{"compound": "IrFe3Sc2", "space_group": "P6_3/mmc", "system": "Cr incorporated on the Fe sublattice, 1-in-18 replacement", "method": "DFT (PBEsol)", "remark": "doubtful", "near-Fermi-level density of states (DOS, window half-width ≈ 0.4 eV) [states/eV per atom]": 0.954, "spin polarization around the Fermi energy [%]": -3.54, "net spin magnetisation per cell [Bohr magnetons]": 2.519, "max. atomic spin moment ms [Bohr magnetons]": 1.453}
{"compound": "InAl4As3Sb2", "space_group": "Cm", "method": "DFT (PBEsol)", "remark": "without LO-TO splitting", "maximum zone-center phonon frequency (no LO-TO splitting) [cm^-1]": 348}
{"compound": "ZnPt3V2", "space_group": "P4/mmm", "method": "BLYP", "near-Fermi-level density of states (DOS, window half-width ≈ 0.2 eV) [states/eV per atom]": 0.623}
{"compound": "Ag5Au4", "space_group": "I4/mmm", "method": "EAM (force field)", "lowest optical phonon frequency at Γ (imaginary shown as negative) [cm^-1]": 70.88}
{"compound": "SnPdAuAg", "space_group": "P3m1", "method": "SevenNet-0 (machine-learned potential)", "remark": "without LO-TO splitting", "maximum zone-center phonon frequency (no LO-TO splitting) [cm^-1]": 177}
{"compound": "SnNiAuIn", "space_group": "C2/m", "method": "r2SCAN meta-GGA", "mean atomic volume [Å³ per atom]": 20}
{"compound": "In9Y2Mg", "space_group": "P4/mmm", "system": "neutral Y-site vacancy, 24-atom cell, chemical potentials of the pure elements", "method": "PET-MAD-S 1.6 (machine-learned potential)", "ΔEf [eV]": 2.3}
{"compound": "Y4CNSe2", "space_group": "P2/m", "system": "neutral N-site vacancy, 32 atoms per supercell", "method": "HSE06 hybrid DFT", "near-Fermi-level density of states (DOS, window half-width ≈ 0.4 eV) [states/eV per atom]": 0.258}
{"compound": "Nb5S2", "space_group": "P-1", "system": "neutral interstitial S, S-rich limit, 28-atom supercell", "method": "r2SCAN meta-GGA", "ΔEf [eV]": -0.4}
{"compound": "tetragonal scheelite bismuth vanadate", "system": "Mn incorporated on the vanadium sublattice, 1-in-4 replacement", "method": "HSE06 hybrid DFT", "calculated widest DOS gap near the Fermi level EF [eV]": 2.592, "calculated occupied-unoccupied gap [eV]": 2.592, "net spin magnetisation per cell [Bohr magnetons]": 2, "max. atomic spin moment ms [Bohr magnetons]": 1.819}
{"compound": "AuNiPt4", "space_group": "P4/mmm", "system": "neutral Pt-site vacancy (next to 4 Ni and 8 Pt), 24-atom cell, chemical potentials of the pure elements", "method": "OFR2", "remark": "doubtful: it includes the strain energy of another functional's geometry", "ΔEf [eV]": 1.5}
{"compound": "TlGe3SbTe5", "space_group": "Cm", "system": "Bi substituting for Te (site 3 of 5), 1 in 15", "method": "r2SCAN meta-GGA", "ΔE_sub [eV]": 1.0}